Calculated properties

With PBE0-D3(BJ), we obtain for gaseous Hf(N(CH3)2)4 a permanent dipole moment of 0.01 D, a highest occupied molecular orbital energy of -5.77 eV, a calculated HOMO–LUMO separation of 5.47 eV, a zero-point energy (ZPE) of 851.6 kJ mol⁻¹ and a S⦵ at 298 K of 632 J/(mol K).

With PBE0-D3(BJ), we obtain for gaseous ZnEt2(NH3) a dipole moment μ of 3.33 D, a highest occupied molecular orbital (HOMO) energy of -5.93 eV, a calculated ε_LUMO − ε_HOMO of 5.26 eV, a zero-point energy (ZPE) of 435.3 kJ mol⁻¹, a standard absolute molar entropy, 298 K of 434 J/(mol K) and a harmonic frequency of the mode with the highest IR intensity of 1111 cm⁻¹.

Calculations on gaseous Rh(C8H8)(C5H5) (C8H8 has SMILES C1=CC=CC=CC=C1) (from the crystal with space group P21/c, 4 formula units per primitive cell, hypothetical packing copied from the Co analogue) with rev-vdW-DF2 yield a molecular dipole moment of 0.76 D and a mean Rh-C bond length of 2.198 Å.

Calculations on gaseous Mo(C10H9)(allyl)(CO)2 (C10H9 has SMILES Cc1cc2cccc[c-]2c1) (from the crystal with space group P21/c, 4 formula units per primitive cell) with rev-vdW-DF2 yield a molecular dipole moment of 4.52 D and a mean Mo-C bond length of 2.268 Å.

Calculations on a free pair of neutral bromine and molybdenum atoms (positive sign corresponds to δ+ on Mo, lowest electronic state obtained) with scalar-relativistic r²SCAN yield a dipole moment μ at an interatomic distance of 0.3 Å of -0.43 D, a dipole moment μ at an interatomic distance of 0.35 Å of -0.93 D, a dipole moment μ at an interatomic distance of 0.4 Å of -0.90 D, a dipole moment μ at an interatomic distance of 0.45 Å of 0.58 D, a dipole moment μ at an interatomic distance of 0.5 Å of -1.19 D and a dipole moment μ at an interatomic distance of 0.6 Å of -2.50 D.

With PBE0-D3(BJ), we obtain for gaseous Bi(NEt2)3 a dipole moment μ of 1.12 D, a highest occupied molecular orbital (HOMO) energy of -5.49 eV, a calculated ε_LUMO − ε_HOMO of 5.11 eV, a zero-point energy (ZPE) of 1090.3 kJ mol⁻¹, a standard absolute molar entropy, 298 K of 671 J/(mol K) and a harmonic frequency of the mode with the highest IR intensity of 3122 cm⁻¹.

With ωB97M-V without VV10//ωB97X-D3(BJ), we obtain for gaseous Bi(vinyl)2 (name: divinylbismuth) a molecular dipole moment of 0.10 D.

Calculations on a free pair of neutral cadmium and indium atoms (positive sign corresponds to δ+ on In, lowest electronic state obtained) with scalar-relativistic r²SCAN yield a dipole moment μ at an interatomic distance of 0.8 Å of 0.38 D, a dipole moment μ at an interatomic distance of 0.9 Å of -0.02 D, a dipole moment μ at an interatomic distance of 1 Å of 0.41 D, a dipole moment μ at an interatomic distance of 1.1 Å of -0.01 D, a dipole moment μ at an interatomic distance of 1.2 Å of 0.21 D and a dipole moment μ at an interatomic distance of 1.3 Å of 0.13 D.

Calculations on gaseous Hf(iPr)(OMe)3 with PBE0-D3(BJ) yield a dipole moment μ of 1.82 D, a highest occupied molecular orbital (HOMO) energy of -6.23 eV, a calculated ε_LUMO − ε_HOMO of 5.89 eV, a zero-point energy (ZPE) of 566.2 kJ mol⁻¹, a standard absolute molar entropy, 298 K of 576 J/(mol K) and a harmonic frequency of the mode with the highest IR intensity of 1224 cm⁻¹.

With ωB97M-V without VV10//ωB97X-D3(BJ), we obtain for gaseous PCl (name: phosphorus monochloride) a molecular dipole moment of 0.52 D.

With scalar-relativistic r²SCAN, we obtain for an isolated pair of neutral Ti and Re atoms (lowest electronic state found, positive if the Re end is positive) a dipole moment μ at an interatomic distance of 0.3 Å of -0.48 D, a dipole moment μ at an interatomic distance of 0.35 Å of 0.51 D, a dipole moment μ at an interatomic distance of 0.4 Å of 1.22 D, a dipole moment μ at an interatomic distance of 0.45 Å of -1.62 D, a dipole moment μ at an interatomic distance of 0.5 Å of 3.08 D and a dipole moment μ at an interatomic distance of 0.6 Å of -1.00 D.

With PBE0-D3(BJ), we obtain for gaseous AlH(CH3)F a permanent dipole moment of 1.87 D, a highest occupied molecular orbital energy of -8.32 eV, a calculated HOMO–LUMO separation of 7.41 eV, a zero-point energy (ZPE) of 116.4 kJ mol⁻¹ and a S⦵ at 298 K of 299 J/(mol K).

Calculations on gaseous AsCl2(hmds) (hmds: bis(trimethylsilyl)amido) with PBE0-D3(BJ) yield a dipole moment μ of 3.56 D, a highest occupied molecular orbital (HOMO) energy of -7.52 eV, a calculated ε_LUMO − ε_HOMO of 6.34 eV, a zero-point energy (ZPE) of 610.6 kJ mol⁻¹, a standard absolute molar entropy, 298 K of 609 J/(mol K) and a harmonic frequency of the mode with the highest IR intensity of 898 cm⁻¹.

Calculations on an isolated pair of neutral K and Mo atoms (lowest electronic state found, positive if the Mo end is positive) with scalar-relativistic r²SCAN yield a dipole moment μ at an interatomic distance of 1.2 Å of 0.72 D, a dipole moment μ at an interatomic distance of 1.3 Å of 0.47 D, a dipole moment μ at an interatomic distance of 1.4 Å of 0.03 D, a dipole moment μ at an interatomic distance of 1.5 Å of -0.66 D, a dipole moment μ at an interatomic distance of 1.6 Å of -1.28 D and a dipole moment μ at an interatomic distance of 1.8 Å of -5.54 D.

With scalar-relativistic r²SCAN, we obtain for an isolated pair of neutral Cd and Cs atoms (lowest electronic state found, positive if the Cs end is positive) a dipole moment μ at an interatomic distance of 1.4 Å of 6.27 D, a dipole moment μ at an interatomic distance of 1.5 Å of 6.63 D, a dipole moment μ at an interatomic distance of 1.6 Å of 6.90 D, a dipole moment μ at an interatomic distance of 1.8 Å of 7.24 D, a dipole moment μ at an interatomic distance of 2 Å of 7.40 D and a dipole moment μ at an interatomic distance of 2.2 Å of 7.51 D.

With PBE0-D3(BJ), we obtain for gaseous Co(CO)2(NO)(OH2) a dipole moment μ of 4.26 D, a highest occupied molecular orbital (HOMO) energy of -6.04 eV, a calculated ε_LUMO − ε_HOMO of 4.07 eV, a zero-point energy (ZPE) of 126.5 kJ mol⁻¹, a standard absolute molar entropy, 298 K of 426 J/(mol K) and a harmonic frequency of the mode with the highest IR intensity of 2098 cm⁻¹.